Calculated properties

HSE06 ΔSCF on r2SCAN+rVV10 geometries predicts that an O atom (in O2; bonded to O; accepting an H bond from N) of reacted O3 (split into H2NO (with NH2 from the slab, with no bond to the surface) and O2 (on Si)) on (10-10)-oriented β-Si3N4 with surface concentrations of 4.5 × 10¹⁴ NH2/cm² and 4.5 × 10¹⁴ NH/cm² (0.76 nm⁻² coverage) (remark: its lab check passed, but had no case like this; other products may be lower; less sure, as electrons probably drifted into a level that the hole pulls down) has an O 1s binding energy (referenced to the vacuum level of the adsorbate-free surface, calibrated to one measured line) of 536.40 eV.

r2SCAN ΔSCF on r2SCAN+rVV10 geometries predicts that a surface Al atom (bonded to 5 O, and to N of the adsorbate; 0.2 Å below the adsorbate-free surface's top heavy atom) beside intact adsorbed aniline on bare, unpassivated (1-102) surface of the α polymorph of Al2O3 (0.82 nm⁻² coverage) (remark: its calibration, in a metal, may not carry over) has an Al 2p3/2 binding energy (referenced to the vacuum level of the adsorbate-free surface, calibrated to one measured line) of 79.15 eV.

r²SCAN predicts that O-deficient La-doped monoclinic Hf0.5Zr0.5O2 (P21/c), 6.25% of cations replaced by La, 1.56% of O sites vacant to balance the dopant and 3.12% more vacant and uncompensated (0 GPa, Hf15Zr15La2O61 quasirandom supercell, single configuration) (remark: not checked against measurements) has an energy relative to the polar orthorhombic Pca2_1 phase of -21.2 meV per formula unit.

DD-RSH-CAM gives interstitial Ni in luzonite Ga3AlAs4 in P-43m (ordered alloy) (remark: this charge state isn't settled) a nearest-neighbor Ni-As distance (charge state +2) of 2.49 Å and a nearest-neighbor Ni-As distance (charge state +1) of 2.38 Å.

HSE06 on r2SCAN geometries gives a Zn atom (bonded to 3 O and 1 H; to 4 O without the defect; 1.69 Å from the defect) at interstitial H (charge -1; as H on metal; nearest metals Zn at 1.6 Å, Zn at 1.7 Å, Ga at 3.2 Å, Ga at 3.2 Å and Ga at 3.5 Å) in amorphous Ga-Zn oxide (Ga:Zn = 1:1) (remark: such values missed their lab check; a learned potential made the glass; usually not the lowest form at this charge; includes a lasting rearrangement of the glass) a ⁶⁷Zn quadrupole coupling C_Q (eQV_zz/h) of 10.8 MHz.

r2SCAN-D4//ωB97X-D3(BJ) predicts that the product complex (PC) for the ligand exchange GeH4(g) + Al(CH3)2Cl(g) → GeH3Cl(g) + AlH(CH3)2(g) (spin multiplicity 1) (remark: not checked against measurements) has a ΔH_298 with respect to the isolated reactants of 72.6 kJ/mol.

B2GP-PLYP-D3(BJ)//ωB97X-D3(BJ) predicts that the gas-phase ion-pair formation e⁻ + P(OH)(OiPr)2 → P(OiPr)2⁺ + OH⁻ + e⁻ (remark: not checked against measurements) has a 0 K thermochemical limit for the reaction of 8.60 eV.

ωB97M-V/SMD//B3LYP-D4 with no outer waters gives the aqueous conversion of [Hf(C4H2O4)(OH)2(H2O)5] (dodecahedral, singlet, ligand bound by 1 carboxyl O) to [Hf(C4H3O4)(OH)3(H2O)2] (octahedral, singlet, ligand bound by 1 carboxyl O, protonated at carboxyl O) (balanced by liquid water; ligand, in any protonation state: maleate) (remark: not checked against measurements) a standard Gibbs energy change at 25 °C of -15.0 kJ/mol.

PBEsol on HSE06 geometries predicts that a pair made of W at the Hf position and La at the Hf position in HZO in Pc (polar orthorhombic phase, Hf and Zr in alternate (001) planes, charge -1, spin 1, about C1 symmetry, nucleus: Hf with 7 O at 2.04 to 2.24 Å, 3.48 Å from the atom with the most spin) (remark: hardly checked against measurements for such a metal; the isotropic part lacks core polarization) has an isotropic component of the ¹⁷⁷Hf hyperfine tensor of 8.17 MHz and a ¹⁷⁷Hf dipolar HFC A_dip (A∥ = A_iso + 2A_dip) of 0.42 MHz.

r²SCAN gives ZnSe (F-43m) with As replacing 3.12% of the Se atoms (6.9×10²⁰ cm⁻³) (periodic neutral impurities, r2SCAN lattice of the undoped host, spin-orbit coupling neglected) (remark: not checked against measurements) a number of mobile holes per impurity atom of 1.

DD-RSH-CAM gives C at the Cd position in cadmium telluride a zero-phonon energy for electron capture at a centre of charge +1 of 1.17 eV, a reorganization energy for electron capture by the q = +1 defect of 0.27 eV, an avg. phonon energy (e⁻ capture at q = +1) of 17 meV, a lower limit of the Huang-Rhys parameter for electron capture at q = +1 of 15.7, a configuration-coordinate crossing-point barrier for electron capture by the +1 charge state of 0.76 eV and a vertical emission energy for radiative electron capture by the +1 state of 0.90 eV.

HSE gives a pair made of interstitial H and Ca at the Al position in aluminum nitride (total magnetization (μB): 0 for q = 0, 1 for q = -1, metastable minimum for q = -1) (remark: one charge is never the lowest (negative U); one vibration describes it poorly; such barriers missed their lab check, and real ones can be far lower) a classical activation energy for hole capture at charge -1, from the CC diagram of 0.75 eV.

r²SCAN gives F-43m BP with [Be_B] = 1.3×10²¹ cm⁻³ (3.12% of B sites) (periodic neutral impurities, r2SCAN lattice of the undoped host, spin-orbit coupling neglected) (remark: not checked against measurements) an EV − EF of 0.340 eV and a conduction band edge energy measured from the Fermi level of 1.682 eV.

optB88-vdW//rev-vdW-DF2 gives the reaction Mo(C6H6)(CO)3* + O* → Mo(C6H6)(CO)2* + CO2* on Mo(110) precovered with 9.1 O per nm² (1.75 nm² of surface per periodic cell) (remark: the same calculation in rev-vdW-DF2 missed its lab check on clean surfaces' barriers; the barrier may be far too high, as the path may not begin at the reactant's lowest pose) a transition-state energy relative to the separately adsorbed reactants of 4.45 eV.

HISS + transition-state theory with r2SCAN prefactors gives interstitial F in amorphous In-Ga-O with an In/Ga atomic ratio of 1/1 (averaged over sites) (remark: a learned potential made the glass; not checked against measurements; a lower hop is often missed; one hop doesn't show how mobile it is) a decimal logarithm of the per-second rate for F hopping to another site over the lowest barrier, charge -1, at 100 °C of -1.5, a decimal logarithm of the per-second rate for F hopping to another site over the lowest barrier, charge -1, at 250 °C of 2.6 and a decimal logarithm of the per-second rate for F hopping to another site over the lowest barrier, charge -1, at 400 °C of 4.9.

DD-r2SCAN predicts that Ti at the Ga position in CuAu-type InGaAs2 (overall spin moment 0 μB when the defect charge is +1, 1 μB when it is 0) (remark: such barriers missed their lab check, and real ones can be far lower) has an electron capture barrier Eb (classical, CCD, initial charge state q = +1) of 0.06 eV, an activation barrier for capture of an electron at charge +1, Marcus model of 0.06 eV, a classical activation energy for hole capture at charge 0, from the CC diagram of 0.06 eV and a ΔEb for h⁺ capture (Marcus), initial charge state 0 of 0.06 eV.